AgC₂F₂O₆Rb₅ (Pm) by r2SCAN -> mean distance from the Ag site to its 8 nearest neighbours 2.801 Å
Ag₄SbSn (C2/m) by PBEsol -> mean distance from the Ag site to its 8 nearest neighbours 2.930 Å